Computed values

Na2BSO4F3 (P-1) by r²SCAN -> volume 11.8 Å³ per atom
NiGeP (P21/c) by r²SCAN -> volume 14.4 Å³ per atom